At the harmonic transition-state theory on optB88-vdW//rev-vdW-DF2 level, the dissociation of adsorbed SiH₂F₂ into adsorbed SiH₂F and F on the Co/Si-terminated CoSi(100) surface (remark: the same calculation in rev-vdW-DF2 missed its lab check on barriers; it probably has a faster way to split) shows a decadic logarithm of the forward rate coefficient in s⁻¹ at 200 °C of 6.8, a decadic logarithm of the forward rate coefficient in s⁻¹ at 300 °C of 7.7, a decadic logarithm of the forward rate coefficient in s⁻¹ at 400 °C of 8.4, a log10(k_rev/s⁻¹) at 300 °C, per site at unit coverages of 9.8 and a log10 γ at 300 °C, γ = reaction probability per gas-surface collision of 0.0.